Calculations on an O atom (bonded to 1 In and 2 Ga; 3.83 Å from the defect) at an O vacancy holding one H (charge -1; as H on metal; the missing O was bonded to 2 In and 1 Ga; nearest metals In at 1.8 Å, Ga at 2.1 Å, In at 2.4 Å, In at 3.5 Å and Ga at 3.5 Å) in amorphous InGaZnO4 (cooled at 270 K/ps) with r²SCAN (remark: such values missed their lab check; a learned potential made the glass; it may ionize in a larger cell; metals trap two of the electrons, and in HSE06 such forms are almost never as stable as charge +1) yield a quadrupole coupling C_Q of ¹⁷O of 4.39 MHz and a field-gradient asymmetry η of 0.76. With HSE06 on r²SCAN geometries, we obtain for an O atom (bonded to 1 In, 2 Ga and 1 Zn at 1.87 to 2.39 Å) in amorphous 1:3:2 indium-gallium-zinc oxide (melt-quench model no. 7, without defects) (remark: such values missed their lab check; a learned potential made the glass) a quadrupole coupling C_Q of ¹⁷O of 3.00 MHz. With HSE06 on r²SCAN geometries, we obtain for an O atom (bonded to 3 In and 1 Zn; 3.52 Å from the defect) at an O vacancy (charge 0; the missing O was bonded to 1 In, 1 Ga and 1 Zn; nearest metals Zn at 1.7 Å, In at 1.8 Å, Ga at 2.4 Å, Zn at 2.9 Å and In at 3.2 Å) in amorphous 2:1:2 indium-gallium-zinc oxide (remark: such values missed their lab check; a learned potential made the glass) a quadrupole coupling C_Q of ¹⁷O of -2.12 MHz. Calculations on an O atom (bonded to 2 In and 1 Ga; 3.12 Å from the defect) at interstitial H (charge +1; as a hydroxyl; nearest metals Zn at 2.4 Å, Zn at 2.4 Å, In at 2.7 Å, In at 3.4 Å and Ga at 3.5 Å) in amorphous 2:2:1 indium-gallium-zinc oxide with HSE06 on r²SCAN geometries (remark: such values missed their lab check; a learned potential made the glass) yield a quadrupole coupling C_Q of ¹⁷O of 4.24 MHz. Calculations on an O atom (bonded to 3 In and 1 Ga at 2.00 to 2.45 Å) in amorphous In-Ga-Zn oxide (In:Ga:Zn = 3:1:2) (defect-free, quenched sample 6) with r²SCAN with semicore states (remark: such values missed their lab check; a learned potential made the glass) yield a quadrupole coupling C_Q of ¹⁷O of -1.96 MHz. Calculations on an O atom (bonded to 2 In and 2 Zn; 3.75 Å from the defect) at an O vacancy (charge +2; the missing O was bonded to 2 In and 2 Zn; nearest metals Zn at 2.0 Å, Zn at 2.4 Å, In at 2.4 Å, In at 2.7 Å and Zn at 3.0 Å) in amorphous 5:1:6 indium-gallium-zinc oxide with HSE06 on r²SCAN geometries (remark: such values missed their lab check; a learned potential made the glass) yield a quadrupole coupling C_Q of ¹⁷O of 3.01 MHz. With r²SCAN, we obtain for an O atom (bonded to 4 In; 2.79 Å from the defect) at an O vacancy holding one H (charge -1; as H on metal; the missing O was bonded to 2 In and 2 Ga; nearest metals Ga at 2.0 Å, In at 2.2 Å, In at 2.4 Å, Ga at 2.5 Å and Ga at 3.3 Å) in amorphous InGaO_x (In/Ga = 3/1) (remark: such values missed their lab check; a learned potential made the glass; it may ionize in a larger cell; metals trap two of the electrons, and in HSE06 such forms are almost never as stable as charge +1; includes a lasting rearrangement of the glass) a quadrupole coupling C_Q of ¹⁷O of 0.89 MHz and a field-gradient asymmetry η of 0.35. Calculations on an O atom (bonded to 3 Ga at 1.85 to 1.98 Å) (the higher in coupling of 2 such) in amorphous Ga2O3 (defect-free, quenched sample 4) with r²SCAN with semicore states (remark: such values missed their lab check; a learned potential made the glass) yield a quadrupole coupling C_Q of ¹⁷O of 6.71 MHz. Calculations on an O atom (bonded to 2 In and 1 Ga; to 3 In and 1 Ga without the defect; 3.36 Å from the defect) at interstitial H (charge -1; as a hydroxyl; nearest metals Zn at 2.5 Å, In at 2.7 Å, In at 2.7 Å, In at 2.9 Å and Ga at 3.1 Å) in amorphous 4:2:3 indium-gallium-zinc oxide with HSE06 on r²SCAN geometries (remark: such values missed their lab check; a learned potential made the glass; it may ionize in a larger cell; metals trap two of the electrons, and in HSE06 such forms are almost never as stable as charge +1; the sign means little, as η is near 1) yield a quadrupole coupling C_Q of ¹⁷O of 4.15 MHz. With r²SCAN, we obtain for an O atom (bonded to 3 Ga; 2.55 Å from the defect) at an O vacancy holding two H (charge 0; as two H on metals; the missing O was bonded to 3 Ga; nearest metals Ga at 1.6 Å, Ga at 2.2 Å, Ga at 3.1 Å, Zn at 3.2 Å and Ga at 3.3 Å) in amorphous GaZnO_x (Ga/Zn = 2/1) (remark: such values missed their lab check; a learned potential made the glass) a quadrupole coupling C_Q of ¹⁷O of 5.02 MHz and a field-gradient asymmetry η of 0.52. With r²SCAN, we obtain for an O atom (bonded to 4 Zn; 3.78 Å from the defect) at an O vacancy holding one H (charge -1; as H on metal; the missing O was bonded to 2 Ga and 2 Zn; nearest metals Ga at 1.3 Å, Zn at 1.8 Å, Zn at 2.0 Å, Zn at 3.1 Å and Ga at 3.6 Å) in amorphous 1:3:6 indium-gallium-zinc oxide (remark: such values missed their lab check; a learned potential made the glass; metals trap two of the electrons, and in HSE06 such forms are almost never as stable as charge +1; includes a lasting rearrangement of the glass) a quadrupole coupling C_Q of ¹⁷O of 1.87 MHz and a field-gradient asymmetry η of 0.73. With HSE06 on r²SCAN geometries, we obtain for an O atom (bonded to 1 Ga and 3 Zn; 3.48 Å from the defect) at an O vacancy (charge +2; the missing O was bonded to 3 In and 1 Zn; nearest metals In at 2.1 Å, In at 2.4 Å, Zn at 2.5 Å, In at 2.8 Å and Zn at 3.1 Å) in amorphous In-Ga-Zn oxide (In:Ga:Zn = 2:1:1) (remark: such values missed their lab check; a learned potential made the glass; includes a lasting rearrangement of the glass) a quadrupole coupling C_Q of ¹⁷O of 3.48 MHz.